Crystal	Symmetry	Method	Calculated min. direct gap [eV]
Mn3KAsSe2	Immm, #71	r2SCAN+rVV10	1.73